{"formula": "Ni2VSi", "sg": "Fm-3m", "xc": "r²SCAN", "mismatch between the filled Ni d states and palladium's [eV]": 0.24}
{"formula": "ZrNbNi4Si4", "sg": "P4/mmm", "xc": "r²SCAN", "mismatch between the filled Ni d states and palladium's [eV]": 0.26}
{"formula": "YNiAl2", "sg": "Cmcm", "xc": "r²SCAN", "mismatch between the filled Ni d states and palladium's [eV]": 0.94}
{"formula": "HfNi2Si2", "sg": "I4/mmm", "xc": "r²SCAN", "mismatch between the filled Ni d states and palladium's [eV]": 0.27}
{"formula": "NbNi2Si2", "sg": "I4/mmm", "xc": "r²SCAN", "mismatch between the filled Ni d states and palladium's [eV]": 0.23}
{"formula": "MoNiAs2", "sg": "P21/m", "xc": "r²SCAN", "mismatch between the filled Ni d states and palladium's [eV]": 0.39}
{"formula": "ScNi4B2", "sg": "P42/mnm", "xc": "r²SCAN", "mismatch between the filled Ni d states and palladium's [eV]": 0.23}